We ran r²SCAN with HSE06 band edges on a Zr substitutional on Si (ZrSi) in sinoite (disilicon dinitride oxide) (remark: less sure for a partly filled d or f shell; the host's gap may be too narrow) and found that its (0/2-) level relative to the valence band maximum is 5.47 eV and its (0/2-) level's depth below the conduction band minimum is 1.14 eV.